LDA gives a (1 0 0)-oriented CaPdAgSi₂ surface [I4̄m2, tetragonal] (slab thickness = 4.2 Å) (remark: doubtful) a mean density of states in a window of roughly ±0.2 eV centred on EF of 0.381 states/eV per atom.
PBEsol predicts that LaAuCuGa2 [P4/nmm] has a volume per atom of 18.9 Å3/atom.
r2SCAN+D3(BJ)-ATM predicts that a Sr substitutional on Y in YWN₃ [P2₁/m, monoclinic] (1/8 substitution) has a calculated energy separation between the highest filled and lowest empty states of 0.000 eV.
GAM gives neutral interstitial Sb in CaScSb [P4/nmm, tetragonal] (24-atom cell, chemical potentials of the pure elements) (remark: doubtful: it includes the strain energy of another functional's geometry) a ΔEf of 3.05 eV.
PBEsol predicts that B20 NiSi [P213] has a mean density of states in a window of roughly ±0.2 eV centred on EF of 0.332 states/eV per atom.
PET-OMat-S (machine-learned potential) gives Be substituting for Ni in L12 MnNi3 [Pm-3m] (1 in 24) a substitution energy of -0.24 eV.
PET-OMAD-S (machine-learned potential) predicts that Ba2SrAu3In9 [Fmm2] has a formation enthalpy of -0.49 eV per atom.
r2SCAN gives Tl₂CdMnF₆ [Fm3̄m, cubic] a unit-cell parameter a of 8.644 Å.
LDA gives a 2D sheet of Ga₂SeS [R3m, rhombohedral] (layer count 2) an average electron effective mass of 0.40 m_e.
r2SCAN+SOC predicts that a (101̄0)-oriented La₆In₂Al surface [P6̄2m, hexagonal] (slab thickness = 7.3 Å) has a mean density of states in a window of roughly ±0.2 eV centred on EF of 1.453 states/eV per atom.
r2SCAN predicts that CuInAl [Ima2, orthorhombic] has a mean density of states in a window of roughly ±0.4 eV centred on EF of 0.326 states/eV per atom.
r2SCAN predicts that Ti₂NbCN₂ [I4mm, tetragonal] has a unit-cell parameter a of 3.057 Å and a lattice parameter c of 13.04 Å.
PBEsol+U+SOC gives O substituting for B in tetragonal Fe2B [I4/mcm] (25% O) a mean density of states in a window of roughly ±0.4 eV centred on EF of 0.324 states/eV per atom, a net μ_spin per cell of 22.74 μ_B, a largest single-site spin moment (m_max) of 2.982 μ_B and a maximum absolute local orbital moment of 0.231 μ_B.
TM gives a Sb substitutional on Si in InSiS₃ [P3̄1m, trigonal] (1/6 substitution) (remark: doubtful: the moment doesn't fit the electron count, so bands are partly filled on this k-mesh) a net μ_spin per cell of 0.775 μ_B and a largest single-site spin moment (m_max) of 0.108 μ_B.
r2SCAN predicts that a neutral In-site vacancy (site 2 of 3) in Ca₂RhIn₈ [P4/mmm, tetragonal] (supercell of 33 atoms) has a mean density of states in a window of roughly ±0.4 eV centred on EF of 0.405 states/eV per atom.
r2SCAN+SOC predicts that a (1 1 0)-oriented Ca₂MgAu surface [P4/mmm, tetragonal] (slab thickness = 7.6 Å) (remark: doubtful) has a mean density of states in a window of roughly ±0.2 eV centred on EF of 0.752 states/eV per atom.